Simulation summary

Formula, Space group, Case, Theory, Result
NbIrZn, P-6m2, -, DFT-PBEsol, "product of resistivity and electron mean free path, averaged over directions 8.996 10⁻¹⁶ Ω m²; basal-plane ρλ 10.65 10⁻¹⁶ Ω m²; c-axis resistivity scaling figure of merit (ρ0λ) 6.862 10⁻¹⁶ Ω m²; Poisson's ratio (Voigt–Reuss–Hill average) 0.367; longitudinal wave velocity of the polycrystalline aggregate 4.952 km/s; isotropic aggregate VS 2.272 km/s"
TaZnPtNi, I-4m2, -, DFT-PBEsol, "product of resistivity and electron mean free path, averaged over directions 14.07 10⁻¹⁶ Ω m²; basal-plane ρλ 10.32 10⁻¹⁶ Ω m²; c-axis resistivity scaling figure of merit (ρ0λ) 51.36 10⁻¹⁶ Ω m²; Poisson's ratio (Voigt–Reuss–Hill average) 0.406"
tetragonal TaRhZn2, "P4mm, No. 99", -, DFT-PBEsol, "product of resistivity and electron mean free path, averaged over directions 28.59 10⁻¹⁶ Ω m²; basal-plane ρλ 25.43 10⁻¹⁶ Ω m²; c-axis resistivity scaling figure of merit (ρ0λ) 38.05 10⁻¹⁶ Ω m²; Poisson's ratio (Voigt–Reuss–Hill average) 0.322; longitudinal wave velocity of the polycrystalline aggregate 4.543 km/s; isotropic aggregate VS 2.328 km/s"
hexagonal YPtAs, "P-6m2, No. 187", -, DFT-PBEsol, "product of resistivity and electron mean free path, averaged over directions 17.59 10⁻¹⁶ Ω m²; basal-plane ρλ 22.62 10⁻¹⁶ Ω m²; c-axis resistivity scaling figure of merit (ρ0λ) 12.17 10⁻¹⁶ Ω m²; Poisson's ratio (Voigt–Reuss–Hill average) 0.328; longitudinal wave velocity of the polycrystalline aggregate 4.283 km/s; isotropic aggregate VS 2.166 km/s"
tetragonal Ag3Cu, "I4/mmm, No. 139", -, DFT-PBEsol, "product of resistivity and electron mean free path, averaged over directions 8.114 10⁻¹⁶ Ω m²; basal-plane ρλ 8.210 10⁻¹⁶ Ω m²; c-axis resistivity scaling figure of merit (ρ0λ) 7.928 10⁻¹⁶ Ω m²; Poisson's ratio (Voigt–Reuss–Hill average) 0.381"
Sr2CuZn, R3m, -, DFT-PBEsol, "product of resistivity and electron mean free path, averaged over directions 17.02 10⁻¹⁶ Ω m²; basal-plane ρλ 16.09 10⁻¹⁶ Ω m²; c-axis resistivity scaling figure of merit (ρ0λ) 19.25 10⁻¹⁶ Ω m²; Poisson's ratio (Voigt–Reuss–Hill average) 0.316; longitudinal wave velocity of the polycrystalline aggregate 2.964 km/s; isotropic aggregate VS 1.537 km/s"
Cu2NiSn, P4/mmm, -, DFT-PBEsol, "product of resistivity and electron mean free path, averaged over directions 7.725 10⁻¹⁶ Ω m²; basal-plane ρλ 7.370 10⁻¹⁶ Ω m²; c-axis resistivity scaling figure of merit (ρ0λ) 8.550 10⁻¹⁶ Ω m²; Poisson's ratio (Voigt–Reuss–Hill average) 0.341; longitudinal wave velocity of the polycrystalline aggregate 4.866 km/s; isotropic aggregate VS 2.393 km/s"
tetragonal Rh2AgCu3, "P4/mmm, No. 123", keeping the Rh2AgZn3 lattice, DFT-r2SCAN, "product of resistivity and electron mean free path, averaged over directions 11.80 10⁻¹⁶ Ω m²; basal-plane ρλ 10.45 10⁻¹⁶ Ω m²; c-axis resistivity scaling figure of merit (ρ0λ) 15.89 10⁻¹⁶ Ω m²"